{"formula": "Nb4MoSi3C8", "sg": "P3m1", "case": "+1.6% biaxial strain in the (0001) plane", "xc": "SOGGA", "remark": "doubtful: the average over energy may be far from the value at the Fermi level itself, and can even change the other way", "average DOS within approximately ±0.4 eV of the Fermi level [states/eV per atom]": 0.466}
{"formula": "Zr3TaC2N2", "sg": "R-3m", "case": "+2% biaxial strain in the (0001) plane", "xc": "WC", "average DOS within approximately ±0.2 eV of the Fermi level [states/eV per atom]": 0.310}
{"formula": "In3BP2Sb2", "sg": "Cm", "xc": "DFT (r2SCAN)", "V/N [Å3/atom]": 25.8}
{"formula": "Ga5AlN2Sb4", "sg": "P3m1", "case": "on the lattice of Ga5AlN2As4", "xc": "DFT (PBEsol)", "calculated energy gap [eV]": 0.00}
{"formula": "C6H8Cl2N2Ni", "sg": "P2/c", "case": "at 3 GPa", "xc": "hybrid DFT (HSE06)", "calculated smallest direct gap [eV]": 3.662}
{"formula": "Be4CdTe5", "sg": "I-4m2", "xc": "PET-OMat-S+D3(BJ) (machine-learned potential)", "single-crystal elastic constant C44 [GPa]": 36.75, "Poisson's ratio (Hill)": 0.270, "polycrystalline longitudinal sound velocity [km/s]": 4.217, "shear sound speed (polycrystalline) [km/s]": 2.369, "Θ_D (elastic) [K]": 272.0}
{"formula": "HfNbAg", "sg": "I4mm", "xc": "hybrid DFT (HSE06)", "remark": "doubtful: it includes the strain energy of another functional's geometry", "formation enthalpy [eV/atom]": 0.11}
{"formula": "Mg4Pt2Ag", "sg": "R-3m", "xc": "DFT (r2SCAN)", "a [angstrom]": 4.511, "unit cell dimension c [angstrom]": 21.36, "mass density [g/cm^3]": 7.876, "mean nearest-neighbour (NN) spacing [angstrom]": 2.678, "d_min(Mg–first shell) [angstrom]": 2.658, "maximum first-shell Mg–neighbour separation r_max [angstrom]": 3.433}
{"formula": "Hf4WCN4", "sg": "I4mm", "xc": "DFT (r2SCAN)", "calculated energy gap [eV]": 0.00}
{"formula": "WMo3Se8", "sg": "P-6m2", "case": "-1% biaxial strain in the (0001) plane", "xc": "GFN1-xTB (tight binding)", "remark": "doubtful: it relaxed to a cell whose proportions differ from the given one's by over 8%", "harmonic average of the effective mass of holes over crystal directions [m_e]": 0.946, "strain-induced change in total energy [meV per atom]": 2.073, "average in-plane stress (tensile positive) [GPa]": -1.715}
{"formula": "MgBi2O6", "sg": "P42/mnm", "xc": "DFT (r2SCAN)", "V/N [Å3/atom]": 12.8}
{"formula": "BaHfSb2O8", "sg": "C2/m", "xc": "mBEEF", "conduction-band effective mass [m_e]": 0.51}
{"formula": "CaIn2Te4", "sg": "I422", "case": "-1.5% biaxial strain in the (001) plane", "xc": "PET-OMAD-S (machine-learned potential)", "V/N [Å3/atom]": 31.7}
{"formula": "Sc2ZrIn", "sg": "P4/mmm", "xc": "hybrid DFT (HSE06)", "average DOS within approximately ±0.2 eV of the Fermi level [states/eV per atom]": 0.691, "Fermi velocity averaged over the Fermi surface [10⁵ m/s]": 4.119, "G_VRH [GPa]": 46.47, "Young's modulus (Voigt–Reuss–Hill average) [GPa]": 115.7, "single-crystal elastic constant C11 [GPa]": 141.1, "single-crystal elastic constant C12 [GPa]": 24.43}
{"formula": "MoSSe", "sg": "Cm", "xc": "PBEsol+DMFT", "largest lasting magnetic moment of any d shell in the paramagnetic regime [Bohr magnetons]": 0.000, "largest instantaneous d-shell moment m_inst [Bohr magnetons]": 1.741}
{"formula": "HgZnSTe", "sg": "R3m", "xc": "hybrid DFT (HSE06)", "calculated smallest direct gap [eV]": 0.584, "harmonic average of the effective mass of holes over crystal directions [m_e]": 0.181}
{"formula": "VZrInAl", "sg": "P4mm", "xc": "hybrid DFT (HSE06)", "average DOS within approximately ±0.2 eV of the Fermi level [states/eV per atom]": 0.434}
{"formula": "LiCuAg3Zn4", "sg": "Imm2", "case": "+1.5% biaxial strain in the (010) plane", "xc": "DFT (r2SCAN)", "average DOS within approximately ±0.2 eV of the Fermi level [states/eV per atom]": 0.255, "strain-induced change in total energy [meV per atom]": 3.297, "average in-plane stress (tensile positive) [GPa]": 2.423}
{"formula": "Fe3Pt", "sg": "Pm-3n", "case": "spins up-up-down", "observed": "Fe3Pt (Cu3Au (L1_2) type, ordered, Pm-3m): saturation moment per atom 2.2 μB (extrapolated to 0 K, magnetization)", "xc": "PBEsol+SOC", "magnetic moment [μB per atom]": 0.82}
{"formula": "YSc4Ru5", "sg": "P4/mmm", "xc": "vdW-DF2", "remark": "doubtful", "average DOS within approximately ±0.2 eV of the Fermi level [states/eV per atom]": 0.847}
{"formula": "SrCaPb2Te4", "sg": "Imma", "case": "Imma order with 62% unlike pairs", "xc": "GW (G0W0@PBEsol)", "calculated energy gap [eV]": 1.60}
{"formula": "LaPt2Si2", "sg": "I4/mmm", "xc": "DFT (PBEsol)", "formation enthalpy [eV/atom]": -1.07}
{"formula": "Ca2Ag2PbSn3", "sg": "Cm", "case": "at 0.5 GPa", "xc": "SevenNet-l3i5 (machine-learned potential)", "V/N [Å3/atom]": 26.1}
{"formula": "Na2LiSbSe4", "sg": "I-4", "xc": "PET-OMat-S (machine-learned potential)", "remark": "without LO-TO splitting", "maximum zone-center phonon frequency (no LO-TO splitting) [cm^-1]": 371}